Calculated properties

La3Rh2Cu2Si4 (No. 71) / r2SCAN meta-GGA / bulk modulus 112 GPa
Ag2UBr6 (No. 148) / r2SCAN+U / electrons per atom (filled shells, Ag 4d) 9.9 / band centre from the valence band top (filled shells, Ag 4d) -2.19 eV / electrons per atom (filled shells, U 6d) 2.2 / electrons per atom (filled shells, U 5f) 2.8 / band centre from the valence band top (filled shells, U 5f) -0.86 eV / electrons per atom (filled shells, Br 4p) 5.3
Ag3PO4 (I-42m) / r2SCAN meta-GGA / formation energy -1.2 eV/atom [experiment: Ag3PO4 (cubic, P-43n): formation enthalpy = -990 kJ/mol (298 K)]
SrMgGa2Al (No. 119) / r2SCAN meta-GGA / plasma frequency 4.39 eV / rms Fermi velocity 8.30 ×10⁵ m/s / resistivity times mean free path 21.9 ×10⁻¹⁶ Ω m² / lowest plasma frequency 3.22 eV / highest plasma frequency 4.87 eV / resistivity times mean free path along best axis 18.2 ×10⁻¹⁶ Ω m²